At the r²SCAN+rVV10 level, a (01-12)-oriented surface of Y8SiTe4Se3 in R-3m, #166 (2 Y termination above SiTe2Se) shows a WF of 2.99 eV. According to hybrid DFT (HSE06), a (111)-oriented surface of antiperovskite PbCa3O (a half layer of O termination above Ca3Pb, from the bulk band edges) has a CBM depth below vacuum of 3.16 eV. At the r²SCAN with HSE06 band edges level, a chlorine interstitial (Cl(i)) in uranyl dichloride in Pnma, #62 (assuming phase equilibrium with the bulk decomposition products) (remark: further charges may be stable) shows a formation energy at the VBM for charge state +3 of 0.19 eV, a formation energy at the VBM for charge state +2 of 0.39 eV, a formation energy at the VBM for charge state +1 of 0.28 eV, a formation energy at the VBM for charge state 0 of 2.22 eV and a formation energy at the VBM for charge state -1 of 4.10 eV. According to DFT (r2SCAN), the (10-1) surface of InNb2O6 in C2/m (ending in O over O and NbO) has a surface energy per unit area of 0.41 J/m2. At the hybrid DFT (HSE06) level, a tungsten interstitial (W(i)) in WYN3 in C2/c, #15 (remark: further charges may be stable) shows a (6+/4+) CTL above the VBM of 0.82 eV, a (6+/4+) CTL below the CBM of 2.55 eV, a (4+/3+) CTL above the VBM of 0.85 eV, a (4+/3+) CTL below the CBM of 2.52 eV, a (3+/2+) CTL above the VBM of 1.82 eV and a (3+/2+) CTL below the CBM of 1.55 eV. According to hybrid DFT (HSE06), a (10-10)-oriented surface of rubidium nickel trichloride in P63/mmc, #194 (Rb termination above Cl, from the bulk band edges) has an E_vac − E_VBM of 6.84 eV. At the hybrid DFT (HSE06) level, a (100)-oriented surface of MoSi2O6 in C2/c, #15 (2 O termination above Si, from the bulk band edges) shows an E_vac − E_VBM of 6.32 eV. At the r²SCAN+rVV10 with HSE06 band edges level, V on Na's site in RbNaS in P4/nmm (remark: further charges may be stable) shows an emission bandwidth at 300 K for electron capture by a center of charge +2 of 0.51 eV.